Computed values

Experimentally, Cr (Im-3m) has a work function of 4.5 eV (in vacuum). The (311) face of chromium metal [Im-3m, no. 229] (3.8 Å slab) was studied in HLE17 (remark: doubtful: the run may have ended in a false, metastable or unconverged electronic or spin state), where its E_vac − E_F equals 3.9 eV.